Computed values

At the r2SCAN+rVV10 level, a Ta substitutional on Al in cubic AlSb shows a Ta–Al nearest-neighbour bond length for charge -1 of 2.81 Å, a Δr(Ta) from the lattice site, q = -1 of 2.52 Å, a Ta–Al nearest-neighbour bond length for charge -2 of 2.66 Å and a Δr(Ta) from the lattice site, q = -2 of 2.57 Å.